{"compound": "homogeneous gas-phase silylation step MoOF₄ + SiHCl₃ → MoO(SiCl₃)F₃ + HF", "method": "ωB97X-D3(BJ) (ωB97X-V for some structures)", "entropy of activation at 298 K and 1 bar (singlet pathway, from separated reactants) [J/(mol K)]": -159.1, "ZPE(TS) − ΣZPE(isolated reactants) for the singlet path [kJ mol⁻¹]": -5.8}
{"compound": "gaseous Se(NH2)(NHtBu)", "system": "name: amido(tert-butylamido)selenium", "method": "ωB97M-V//ωB97X-D3(BJ)", "remark": "not checked against measurements; the ion is at best metastable", "adiabatic ionization energy (AIE) [eV]": 7.41, "adiabatic electron affinity (AEA) [eV]": -0.20, "vertical electron detachment energy of the anion [eV]": 1.49}
{"compound": "interstitial O at the interfaces of SiO₂ on both polar surfaces of Al₀.₂₅Ga₀.₇₅N", "system": "0.5 Å into the amorphous SiO2 from interface 2, the N face, (000-1), of Al0.25Ga0.75N against SiO2, bonded to 2 Si at charge 0, bonded to 1 Ga + 1 Si at charge -2", "method": "HISS", "remark": "one site in one model; shallow levels aren't counted; the defect moves or rebonds away from this site; its depth differs with its charge", "charge state with minimum formation energy at the Al₀.₂₅Ga₀.₇₅N VBM [e]": 0.00, "favored charge state under n-type-limit conditions, EF = EC of Al₀.₂₅Ga₀.₇₅N [e]": -2}
{"compound": "hydroxylated rutile SnO2(110), with 4.7 terminal OH and 4.7 bridging OH per nm²", "system": "C atom (in CH3In; bonded to 3 H and In) of the adsorbed product of the step O-H* + O-InMe2* → (O)2InMe* + CH4 (earlier: InMe3 binds at O-H and loses Me as CH4), coverage 0.78 per nm²", "method": "r2SCAN on r2SCAN+rVV10 geometries", "remark": "the product may have lower forms", "ground-state QTAIM charge of C [e]": -0.33, "C Bader charge (core-hole state, incl. hole charge) [e]": -1.20, "adsorbate Bader electron gain in the core-hole state (overstates charge transfer)": 0.25}
{"compound": "unsupported 6-cation-layer (100) slab cleaved from ferroelectric o-Hf₀.₅Zr₀.₅O₂ (Pca21)", "system": "polar c axis, Hf/Zr ordered in alternate planes, 1 × 2 lateral cell, clean slab, 2 substitutional Ga at Hf sites with 1 vacant O site per 51 Å² cell, dopants in the middle of the slab", "method": "r2SCAN+rVV10", "remark": "not checked against measurements; the doped film is only metastable; its sign can depend on which middle layer the dopants took", "dopant-induced change in the vacuum energy difference across the slab (surface with higher E_vac before doping minus the opposite surface) [eV]": 0.68}
{"compound": "β-Si₃N₄(0001) surface terminated with 6.0 NH₂ and 6.0 NH per nm²", "system": "band of the antisymmetric Mo-Cl stretch of Cl bonded to Mo (one mode per cell) at the reacting site after the step N-MoCl4* + NH3 → N-MoCl3(NH2)* + HCl (earlier: MoCl5 binds at N-H and loses Cl as HCl; one surface proton had also moved), in-plane cell area of 1.5 nm²", "method": "rev-vdW-DF2", "remark": "such values missed their lab check in r2SCAN+rVV10; the product may have lower forms; less sure, as it couples to atoms that were held", "harmonic vibrational frequency [cm-1]": 318}
{"compound": "transfer of a N(CH₃)₂ ligand from adsorbed Mo((CH₃)₃CN)2(N(CH₃)₂)2 to the Mo(321) surface, giving Mo((CH₃)₃CN)2(N(CH₃)₂)* + N(CH₃)₂*, with 5.4 Al atoms per nm² already adsorbed", "system": "in-plane cell area 1.67 nm²", "method": "harmonic transition-state theory on optB88-vdW//rev-vdW-DF2", "remark": "the same calculation in rev-vdW-DF2 missed its lab check on clean surfaces' barriers; may be too fast, as any rise to the separated fragments isn't counted", "log10 of the rate constant of the forward reaction in s⁻¹ at 200 °C": 12.6, "log10 of the rate constant of the forward reaction in s⁻¹ at 300 °C": 12.8, "log10 of the rate constant of the forward reaction in s⁻¹ at 400 °C": 12.9, "log10 of the reactive uptake coefficient per gas-surface collision at T = 300 °C": 0.0}
{"compound": "V_O–2H complex near the o-Hf₀.₅Zr₀.₅O₂(100)/a-SiO₂ interface", "system": "within orthorhombic-phase Hf₀.₅Zr₀.₅O₂ at a distance of 1.8 Å from interface 1", "method": "HSE06", "remark": "one site in one model; the defect moves or rebonds away from this site; the passivant doesn't stay bonded at the defect; not checked against measurements", "passivation reaction energy (negative if exothermic) exchanging atoms with H₂ molecules, Fermi level at mid-gap of orthorhombic Hf₀.₅Zr₀.₅O₂ [eV]": -0.17}
{"compound": "hydroxylated monoclinic ZrO2(-111), with 4.5 bridging OH per nm²", "system": "N atom (in C4H11N2Zr; bonded to 2 C and Zr) of the adsorbed product of the step O-Zr(NMe2)3* → O-Zr(NMe2)(NMeCH2)* + HNMe2 (earlier: Zr(NMe2)4 binds at O-H and loses NMe2 as HNMe2), coverage 0.75 per nm²", "method": "r2SCAN ΔSCF on r2SCAN+rVV10 geometries", "remark": "its lab check passed, but had no case like this; the product may have lower forms", "N 1s core-level binding energy (CLBE, from the surface's pre-adsorption vacuum level, aligned to one measured peak) [eV]": 401.89}
{"compound": "substitutional zinc (Zn_Al) near the interface in an amorphous Al₂O₃-on-In₃GaZn₂O₈ stack, both layers amorphous", "system": "interface 1, depth 0.3 Å into a-Al₂O₃, 4 oxygen neighbors", "method": "HSE06", "remark": "one site in one model; the glass itself may hold the carrier; involves a charge at which the stack's own anions bond to each other; this method missed its lab check", "+1/0 CTL referenced to the VBM of amorphous In₃GaZn₂O₈ [eV]": 0.38, "separation between the amorphous In₃GaZn₂O₈ conduction-band edge and the +1/0 trap level, EC − Et [eV]": 1.88, "+1/0 CTL referenced to the VBM of amorphous Al₂O₃ [eV]": 0.22, "separation between the amorphous Al₂O₃ conduction-band edge and the +1/0 trap level, EC − Et [eV]": 5.22}
{"compound": "cubic GaAs", "system": "Au substitutional on Ga (Au_{Ga}), charge +1, spin 3/2, about C3v symmetry, nucleus: As with 3 Ga at 2.45 to 2.46 Å and 1 Au at 2.52 Å, 2.52 Å from the atom with the most spin, mean of 3 alike", "method": "r2SCAN on HSE06 geometries", "remark": "the ground state is unsure; rough, as it's sensitive to the k-mesh", "arsenic-75 quadrupolar coupling constant CQ [MHz]": 34.9}
{"compound": "the reaction CH3OH* → CH2OH* + H* on Al/Ru-terminated RuAl(110)", "method": "harmonic transition-state theory on optB88-vdW//rev-vdW-DF2", "remark": "the same calculation in rev-vdW-DF2 missed its lab check on barriers", "log10 of the rate constant of the forward reaction in s⁻¹ at 200 °C": 5.5, "log10 of the rate constant of the forward reaction in s⁻¹ at 300 °C": 6.6, "log10 of the rate constant of the forward reaction in s⁻¹ at 400 °C": 7.4, "log10 kb (s⁻¹ per site, unit coverages) at 300 °C": 5.5, "log10 of the reactive uptake coefficient per gas-surface collision at T = 300 °C": -3.6}